KNaMgSiS4 in I222 by MACE-MPA-0 (machine-learned potential) (remark: doubtful: the cell and its end members may not have kept one structure) => energy of mixing from Na2MgSiS4 and K2MgSiS4 in the I-42m structure 5.670 meV/atom